formula, space group, functional, result
Mg3Rh2Cu, "Cmmm, No. 65", r2SCAN meta-GGA, per-atom electron population of the occupied Rh(4d) states 8.9; barycentre of the filled part of the Rh 4d band referenced to the Fermi energy -2.04 eV; per-atom electron population of the occupied Cu(3d) states 9.8; barycentre of the filled part of the Cu 3d band referenced to the Fermi energy -3.08 eV
Fe3Ta2S8, "Pbam, No. 55", r2SCAN meta-GGA, per-atom electron population of the occupied Fe(3d) states 6.5; barycentre of the filled part of the Fe 3d band referenced to the Fermi energy -3.11 eV; per-atom electron population of the occupied Ta(5d) states 3.8; per-atom electron population of the occupied S(3p) states 4.5; barycentre of the filled part of the S 3p band referenced to the Fermi energy -3.94 eV
Mg3Si9B36C, "R3m, No. 160", r2SCAN meta-GGA, per-atom electron population of the occupied Si(3p) states 2.8; barycentre of the filled part of the Si 3p band referenced to the valence band edge Ev -3.17 eV; per-atom electron population of the occupied B(2p) states 2.4; per-atom electron population of the occupied C(2p) states 3.5; barycentre of the filled part of the C 2p band referenced to the valence band edge Ev -3.57 eV
Zr3Pd3Bi4, I-43d, r2SCAN meta-GGA, per-atom electron population of the occupied Zr(4d) states 2.9; barycentre of the filled part of the Zr 4d band referenced to the valence band edge Ev -1.97 eV; per-atom electron population of the occupied Pd(4d) states 9.3; barycentre of the filled part of the Pd 4d band referenced to the valence band edge Ev -3.62 eV; per-atom electron population of the occupied Bi(6s) states 1.7; barycentre of the filled part of the Bi 6s band referenced to the valence band edge Ev -11.14 eV
Ba2Mg3InGe4, P-4m2, r2SCAN meta-GGA, per-atom electron population of the occupied Ba(5p) states 6.0; barycentre of the filled part of the Ba 5p band referenced to the Fermi energy -14.00 eV; per-atom electron population of the occupied In(5s) states 1.2; barycentre of the filled part of the In 5s band referenced to the Fermi energy -6.40 eV; per-atom electron population of the occupied In(5p) states 2.2; barycentre of the filled part of the In 5p band referenced to the Fermi energy -4.17 eV
Zr4GeTe4, "C2/m, No. 12", r²SCAN+rVV10, per-atom electron population of the occupied Te(5s) states 1.7; barycentre of the filled part of the Te 5s band referenced to the Fermi energy -11.96 eV; per-atom electron population of the occupied Te(5p) states 4.4; barycentre of the filled part of the Te 5p band referenced to the Fermi energy -3.59 eV
NbVS4, "Pm, No. 6", r²SCAN+rVV10, per-atom electron population of the occupied Nb(4d) states 4.0; per-atom electron population of the occupied V(3d) states 3.8; barycentre of the filled part of the V 3d band referenced to the valence band edge Ev -2.09 eV; per-atom electron population of the occupied S(3p) states 4.4; barycentre of the filled part of the S 3p band referenced to the valence band edge Ev -2.86 eV
Sr2NH, "R-3m, No. 166", r2SCAN meta-GGA, per-atom electron population of the occupied N(2p) states 4.8; barycentre of the filled part of the N 2p band referenced to the valence band edge Ev -0.31 eV; per-atom electron population of the occupied H(1s) states 1.6; barycentre of the filled part of the H 1s band referenced to the valence band edge Ev -3.04 eV
Hf2TaAlB8, "P6/mmm, No. 191", r2SCAN meta-GGA, per-atom electron population of the occupied Hf(5d) states 3.0; barycentre of the filled part of the Hf 5d band referenced to the Fermi energy -4.41 eV; per-atom electron population of the occupied Ta(5d) states 3.9; barycentre of the filled part of the Ta 5d band referenced to the Fermi energy -5.07 eV; per-atom electron population of the occupied Al(3p) states 1.4; barycentre of the filled part of the Al 3p band referenced to the Fermi energy -8.43 eV
Bi4Mn6O19, "I23, No. 197", r²SCAN+U, per-atom electron population of the occupied O(2p) states 4.9; barycentre of the filled part of the O 2p band referenced to the Fermi energy -2.91 eV
CsRbAu2Hg2, "P-3m1, No. 164", r2SCAN meta-GGA, per-atom electron population of the occupied Hg(5d) states 10; barycentre of the filled part of the Hg 5d band referenced to the Fermi energy -7.64 eV
Ti4NiRh3, "P4/mmm, No. 123", r2SCAN meta-GGA, per-atom electron population of the occupied Ti(3d) states 2.8; barycentre of the filled part of the Ti 3d band referenced to the Fermi energy -2.59 eV; per-atom electron population of the occupied Ni(3d) states 8.8; barycentre of the filled part of the Ni 3d band referenced to the Fermi energy -2.54 eV; per-atom electron population of the occupied Rh(4d) states 8.3; barycentre of the filled part of the Rh 4d band referenced to the Fermi energy -3.55 eV
Fr2Tl2Pb, C2/c, r2SCAN meta-GGA, per-atom electron population of the occupied Tl(6s) states 1.6; barycentre of the filled part of the Tl 6s band referenced to the Fermi energy -6.01 eV; per-atom electron population of the occupied Tl(6p) states 1.8; barycentre of the filled part of the Tl 6p band referenced to the Fermi energy -2.22 eV; per-atom electron population of the occupied Pb(6s) states 1.7; barycentre of the filled part of the Pb 6s band referenced to the Fermi energy -8.06 eV
Fr2LaInCl6, "Fm-3m, No. 225", r²SCAN+rVV10, per-atom electron population of the occupied La(5d) states 1.6; per-atom electron population of the occupied La(4f) states 0.2; barycentre of the filled part of the La 4f band referenced to the valence band edge Ev -2.80 eV; per-atom electron population of the occupied In(5s) states 1.9; barycentre of the filled part of the In 5s band referenced to the valence band edge Ev -2.10 eV; per-atom electron population of the occupied In(5p) states 0.8
Li2PbPuBr8, "P-1, No. 2", r²SCAN+U, per-atom electron population of the occupied Br(4p) states 5.4; barycentre of the filled part of the Br 4p band referenced to the valence band edge Ev -1.52 eV
Fe7O8, "P-1, No. 2", r²SCAN+U, per-atom electron population of the occupied Fe(3d) states 6.0; barycentre of the filled part of the Fe 3d band referenced to the valence band edge Ev -4.52 eV; per-atom electron population of the occupied O(2p) states 5.2; barycentre of the filled part of the O 2p band referenced to the valence band edge Ev -4.31 eV